Calculated properties

Ti₃VC₂N₂ (Cmmm, #65) was studied in DFT-PBEsol, where its formation enthalpy equals -1.33 eV atom⁻¹. Within DFT-HSE06, ZrMoS₂Te₂ (P6̄m2, #187) (remark: doubtful: it includes the strain energy of another functional's geometry) is found to have a formation enthalpy of -0.92 eV atom⁻¹. CaPdGaGe (R3m, #160) was studied in PET-MAD-S 1.6 (machine-learned potential), where its formation enthalpy equals -0.63 eV atom⁻¹. Within DFT (LDA), K₂Cd₂SnTe₄ (C2/m, #12) (remark: doubtful: it includes the strain energy of another functional's geometry) is found to have a formation enthalpy of -0.57 eV atom⁻¹. HgSiF₆ (R3̄, #148) was studied in SCAN+rVV10, where its formation enthalpy equals -2.73 eV atom⁻¹. IrPtAl₂ (Cmmm, #65) was studied in DFT-r2SCAN, where its formation enthalpy equals -1.01 eV atom⁻¹. ordered Rb₀.₅Li₀.₅AgTe (P3̄m1, #164) was studied in optB88-vdW, where its formation enthalpy equals -0.64 eV atom⁻¹. LiAgSO₄ (I4̄, #82) was studied in DFT (LDA) (remark: doubtful: it includes the strain energy of another functional's geometry), where its formation enthalpy equals -1.64 eV atom⁻¹. ordered In₀.₅Al₁.₅NP (Cm, #8) was studied in DFT-PBEsol, where its formation enthalpy equals -0.48 eV atom⁻¹. Within optB88-vdW, Y₂SnSe₄ (C2/m, #12) is found to have a formation enthalpy of -1.52 eV atom⁻¹. Within r²SCAN+rVV10, Cs₂K₂OAt₂ (I4/mmm, #139) is found to have a formation enthalpy of -1.56 eV atom⁻¹. Within DFT-PBEsol, Cs₂PbClI₄Br (I4mm, #107) is found to have a formation enthalpy of -1.13 eV atom⁻¹. Within MACE-MPA-0 (machine-learned potential), PdAg (Fd3̄m, #227) is found to have a formation enthalpy of -0.05 eV atom⁻¹. Mg₃Zn₃Se₄Te₂ (P3m1, #156) was studied in DFT-PBEsol, where its formation enthalpy equals -0.83 eV atom⁻¹. Within DFT (LDA), ordered Ga₀.₅Al₀.₅As (P2/m, #10) (remark: doubtful: it includes the strain energy of another functional's geometry) is found to have a formation enthalpy of -0.18 eV atom⁻¹. TaSi₃C₄ (R3m, #160) was studied in PET-OMAD-S (machine-learned potential), where its formation enthalpy equals -0.08 eV atom⁻¹. Within RPA@r²SCAN, B₆AsN₅ (P31m, #157) is found to have a formation enthalpy of -0.64 eV atom⁻¹. ordered PdTe₁.₇₅Se₀.₂₅ (P3m1, #156) was studied in DFT-PBEsol, where its formation enthalpy equals -0.36 eV atom⁻¹. ordered PbSi₁.₅Ge₁.₅ (Cm, #8) was studied in DFT-PBEsol, where its formation enthalpy equals 0.26 eV atom⁻¹. Within DFT-r2SCAN, Hf₃Pd (P4/mmm, #123) is found to have a formation enthalpy of -0.35 eV atom⁻¹. RbAlSi (P6₃/mmc, #194) was studied in DFT (LDA), where its formation enthalpy equals -0.04 eV atom⁻¹. Ba₂ZnSn (Fm3̄m, #225) was studied in PBEsol+SOC, where its formation enthalpy equals -0.47 eV atom⁻¹. Y₃Zn₂In (P4/mmm, #123) was studied in DFT-r2SCAN, where its formation enthalpy equals -0.49 eV atom⁻¹. MgLa2N2 (I4/mmm) was studied in DFT-r2SCAN, where its formation enthalpy equals -1.16 eV atom⁻¹.